gaseous HfCl4(NHMe2)⁺, doublet, in loosely held pieces, cation of: tetrachloro(dimethylamine)hafnium
functional: ωB97X-D3(BJ)
shortest Hf-Cl distance: 2.292 Å
Hf-N distance: 4.233 Å

amorphous Ga-Zn-O with Ga:Zn = 1:1, Ga atom (neighbours O at 1.77, 1.80 and 1.81 Å; nearest metal Zn at 2.93 Å; 2.48 Å from the defect) at an O vacancy (charge +2; the missing O was bonded to 1 Ga and 3 Zn; nearest metals Ga at 2.5 Å, Zn at 2.6 Å, Zn at 2.7 Å, Zn at 2.8 Å and Ga at 3.6 Å)
functional: DFT-r2SCAN
remark: not checked against measurements; a learned potential made the glass; includes a lasting rearrangement of the glass; without the cell's charged background, about 0.2 eV higher per unit of positive charge; with the core hole its sign may differ
initial-state Ga 1s binding-energy shift (relative to its element's mean in the defect-free film): 1.03 eV
initial-state Ga 1s binding-energy shift (relative to the same atom without the defect): 0.93 eV

a-InGaZnO (In:Ga:Zn = 1:1:4), O atom (bonded to 1 In and 3 Zn; 3.14 Å from the defect) at interstitial H (charge +1; as a hydroxyl; nearest metals Zn at 2.4 Å, Ga at 2.5 Å, Zn at 2.7 Å, Zn at 2.7 Å and Zn at 2.7 Å)
functional: HSE06 on r²SCAN geometries
remark: such values missed their lab check; a learned potential made the glass; includes a lasting rearrangement of the glass
quadrupole coupling C_Q of ¹⁷O: 2.02 MHz

m-ZrO₂(-111) hydroxylated with 4.5 bridging OH nm⁻², reaction C4H12NSi* + H2 → C4H13NSi + H* at a full inhibitor layer of bis(dimethylamino)dimethylsilane (bound by SiMe2(NMe2)2 + H* → SiC4H12N* + C2H7N; 2.3 per nm²), 1.33 nm² cell
functional: ωB97M-V//r²SCAN+rVV10
remark: r2SCAN+rVV10 missed its lab check on layers' densities and losses; a higher saddle may lie on the way
activation barrier (from the adsorbed state): 1.91 eV
transition-state energy (relative to the separated reactants): 1.72 eV

reactant complex of the gas-phase abstraction MoO2(acac)2 + H → MoO2(CH3C(O)CHC(CH2)O)(acac) + H2, doublet; acac: acetylacetonate
functional: ωB97M-V//ωB97X-D3(BJ)
remark: not checked against measurements
enthalpy at 298 K relative to the separated reactants: 0.8 kJ/mol

B + F system (two neutral atoms in free space), lowest electronic state found, head-on collision, by centre-of-mass energy
functional: scalar-relativistic CCSD(T)
remark: not checked against measurements
distance of closest approach (at 1 eV): 0.899 Å
distance of closest approach (at 3 eV): 0.874 Å
distance of closest approach (at 10 eV): 0.811 Å
distance of closest approach (at 30 eV): 0.706 Å
distance of closest approach (at 100 eV): 0.549 Å
distance of closest approach (at 300 eV): 0.3761 Å

a-InGaZnO (In:Ga:Zn = 4:1:1), O atom (neighbours Ga at 1.87 Å (which has 5 O), In at 2.10 Å (6 O), In at 2.10 Å (5 O); 2.39 Å from the defect) at an O vacancy (charge +2; the missing O was bonded to 3 In and 1 Zn; nearest metals In at 2.4 Å, In at 2.4 Å, In at 2.5 Å, Zn at 2.5 Å and Zn at 3.2 Å)
functional: r²SCAN ΔSCF
remark: not checked against measurements; a learned potential made the glass; without the cell's charged background, about 0.2 eV higher per unit of positive charge
core-level O 1s binding-energy shift (relative to its element's mean in the defect-free film): 0.59 eV

Ti₅Si₃ [P6₃/mcm], Ru diffusing interstitially
functional: DFT-r2SCAN
magnetic moment of Ru (at the transition state): 0.0 μB
relaxation volume (at the transition state): 15.4 Å³
shortest Ru-Ti distance (at the transition state): 2.35 Å
shortest Ru-Si distance (at the transition state): 2.97 Å

2×2-reconstructed GaN(0001) surface with N adatoms and H coverage, reaction Mg(C5H5)2(g) + H* → MgC5H5* + C5H6(g) (exchange with a surface group; the molecule's C atom bonds to the surface group's H atom, and the rest of the molecule stays on the surface) at a surface N adatom, 1.05 nm² cell
functional: HSE06-D3(BJ)//r²SCAN+rVV10
remark: not checked against measurements; the saddle covers only part of the step
activation barrier (from the adsorbed state): 1.72 eV
transition-state energy (relative to the separated reactants): 0.46 eV
reverse barrier (from the adsorbed state): 0.73 eV
overall barrier (largest rise from any state to a later one, desorption included): 1.81 eV

Si(100)-(2×1), with one OH and one H on each dimer, and every OH on the same side of the row, band of the umbrella of CH3 bonded to C (mixed with the wag of CH2 bonded to C and N; 3 modes per cell) at the reacting site after the step O-H* + Hf(NEtMe)4 → O-Hf(NEtMe)3* + HNEtMe, 1.2 nm² cell
functional: r²SCAN+rVV10
remark: the product may have lower forms
harmonic wavenumber of the band's lowest mode: 1379 cm-1
harmonic wavenumber of the band's highest mode: 1397 cm-1
harmonic wavenumber (as seen by a field normal to the surface): 1394 cm-1
harmonic wavenumber (as seen by a field parallel to the surface): 1381 cm-1

Y-substituted rutile TiO₂ (8-f.u. supercell, 2 Y_Ti, 1 oxygen vacancy), lowest arrangement found, (101) film clamped to the lattice of MoO2, space group P1, the ideal rutile cell's axes
functional: DFT (LDA)
remark: the same calculation in PBEsol on the r2SCAN+rVV10 structure missed its lab check
optical permittivity along a: 5.28
optical permittivity along b: 5.49
optical permittivity along c: 5.98

dissociative electron ionisation of an isolated SnHI molecule into SnH⁺, atomic iodine and 2 outgoing electrons
functional: B2GP-PLYP-D3(BJ)//ωB97X-D3(BJ)
remark: not checked against measurements
thermochemical threshold energy at 0 K: 10.02 eV

acid hydrolysis of the Si–F bond in Si(SiH₃)₃–F (a cluster model of halogen-etched silicon) by H₃O⁺ in aqueous solution, 1 further explicit water, etchant at 1 mol/L, direct path with no adduct
functional: B3LYP-D4/C-PCM
remark: this method missed its lab check; rough, as its top isn't a saddle; with so few waters the separated reactants lie too high, so the etchant seems too reactive
Gibbs energy rise at 25 °C (between the two points that set ωB97M-V's barrier): 103.1 kJ/mol

encounter complex in the gas-phase protolytic reaction of Al(CH₃)₃ with HCOOH yielding Al(HCOO)(CH₃)₂ and CH₄, singlet
functional: PBE0-D3(BJ)//ωB97X-D3(BJ)
remark: not checked against measurements
enthalpy at 298 K relative to the separated reactants: -82.0 kJ/mol

elementary step SiH₃OC(CH₃)(CHC(CH₃)(O))(ads) → acac(ads) + SiH₃(ads) on the Ir(111) surface, acac: acetylacetonate
functional: rev-vdW-DF2
remark: this method missed its lab check; a lower, chelated state may have been missed; the path may rise further; the barrier may be far too high, as the path may not begin at the reactant's lowest pose; it probably has a faster way to split; only an estimate, as no saddle converged; further bonds break past the saddle
activation barrier from the adsorbed reactant: 0.64 eV

fluorinated rutile TiO2(110), with 5.2 terminal F and 5.2 bridging F per nm², band of the skeletal bend at Ti bonded to two F and four O (mixed with the symmetric Ti-F stretch of F bonded to two Ti; motion of the slab's own bonds; 3 modes per cell), 1.1 nm² cell
functional: r²SCAN+rVV10
remark: such values missed their lab check in r2SCAN+rVV10; one of several forms of this termination; less sure, as it couples to atoms that were held
harmonic wavenumber (intensity-weighted mean): 546 cm-1

(113) twin boundary of NiSi in its MnP-type structure
functional: RPBE
remark: not checked against measurements
grain boundary energy: 0.875 J/m²

a-InGaZnO (In:Ga:Zn = 4:2:3), O atom (bonded to 2 In and 2 Zn; 3.31 Å from the defect) at an O vacancy (charge +2; the missing O was bonded to 2 In, 1 Ga and 1 Zn; nearest metals Zn at 2.0 Å, In at 2.3 Å, In at 2.4 Å, Ga at 2.5 Å and Ga at 2.7 Å)
functional: DFT-r2SCAN
remark: such values missed their lab check; a learned potential made the glass
quadrupole coupling C_Q of ¹⁷O: 3.74 MHz
field-gradient asymmetry η: 0.43

rearranged fluorine-terminated β-Ga₂O₃(010) slab (terminal and bridging F) after HF adsorption at 2.9 molecules nm⁻², 1.37 nm² cell
functional: r²SCAN+rVV10
remark: a rebuilt layer, which a real surface needn't reach
mean Bader charge before the modification (lifted surface O bonded to 2 H of the added atoms): -1.31 e
mean Bader charge after the modification (lifted surface O bonded to 2 H of the added atoms): -1.21 e
mean length of the intact back bonds to Ga before the modification (lifted surface O bonded to 2 H of the added atoms): 1.862 Å
mean length of the intact back bonds to Ga after the modification (lifted surface O bonded to 2 H of the added atoms): 1.926 Å

InCl₃ on a (2×2)-O overlayer at hcp hollows on Ru(0001), θ_O = 1/4 ML, coverage 0.99 per nm², intact
functional: rev-vdW-DF2
remark: not checked against measurements; partly dissociated, with a bond stretched by over 18%; counts from the monomer, though the vapour can be largely dimers; at best metastable, as a reacted form is lower in r2SCAN+rVV10
adsorption energy (negative if bound): -2.90 eV

ScCl adsorbed on the N-precovered (12.1 nm⁻²), Al/Sc-terminated Al₃Sc(111) surface, 1.16 nm² cell
functional: r²SCAN+rVV10//rev-vdW-DF2
remark: the same calculation in rev-vdW-DF2 missed its lab check on clean surfaces; the surface itself rearranges; the layer has a lower arrangement that the search missed; may include a further rebuilding of the surface
formation energy (against Sc(s), HCl(g) and H2(g)): -5.41 eV
change in adsorption energy from the clean surface (positive if weaker): -2.93 eV

Be + Nb system (two neutral atoms in free space), lowest electronic state found, spin-unrestricted
functional: scalar-relativistic Hartree-Fock
remark: unlike r2SCAN's
net number of unpaired spins (1.5 Å apart): 5
net number of unpaired spins (1.6 Å apart): 5

a-InGaZnO (In:Ga:Zn = 1:2:1), H atom (neighbours Ga at 1.58 Å (which has 3 O), Zn at 2.05 Å (4 O); nearest O at 2.40 and 2.52 Å) at interstitial H (charge -1; as H on metal; nearest metals Ga at 1.6 Å, Zn at 2.1 Å, Ga at 2.7 Å, Ga at 3.1 Å and Ga at 3.2 Å)
functional: DFT-r2SCAN
remark: such values missed their lab check, which had only other elements; a learned potential made the glass; usually not the lowest form at this charge; includes a lasting rearrangement of the glass
quadrupole coupling C_Q of ²H: 0.072 MHz
field-gradient asymmetry η: 0.21

clean TiN(100) surface, reaction Ru(tmm)(CO)3 → Ru(tmm)(CO)2* + CO* (Ru(tmm)(CO)3 = tricarbonyl(trimethylenemethane)ruthenium) at a full inhibitor layer of butylphosphonic acid (bound by BuPO3H2 → PC4H10O3* + ½ H2; 5.6 per nm²), 1.78 nm² cell
functional: rev-vdW-DF2//r²SCAN+rVV10
remark: not checked against measurements; a surface atom is drawn up, over an unknown barrier; from a constrained structure, not a true saddle; its electronic state is in doubt
transition-state energy (relative to the separated reactants): 10.63 eV
activation barrier (from the adsorbed state): 10.94 eV
shift of the transition-state energy by the inhibitor (inhibited less uninhibited surface, each at its best site): 10.93 eV